Calculated properties

An atomically thin sheet of Hf2N2ClBr (R3m) (N = 2 layers) was studied in DFT (LDA) (remark: doubtful), where its valence band maximum below the vacuum level equals 6.3 eV.